Simulation summary

pyrite-type PtAs2 by r2SCAN => shear modulus (Hill average) 99.18 GPa, Young's modulus (Hill average) 244.5 GPa, elastic constant C11 332.0 GPa, elastic constant C12 62.57 GPa, elastic constant C44 80.66 GPa, Poisson's ratio (Hill average) 0.233
In3Ga3PAs5 (P3m1), C substituting for As (site 2 of 5), 20% C by PBE (remark: doubtful) => net spin moment of the cell 0.199 μB, largest spin moment on one atom 0.041 μB
monoclinic AgPt3Au2 (C2) by optB88-vdW (remark: doubtful: it includes the strain energy of another functional's geometry) => energy of mixing from Ag2Au and Pt2Au in the C2/c structure -17.81 meV/atom
wurtzite AlSb (P63mc), (11-20) surface, 10.9 Å film by r2SCAN => ionization potential 5.21 eV [expt.: AlSb (phase not stated): ionisation energy 5.22 eV (photothreshold)]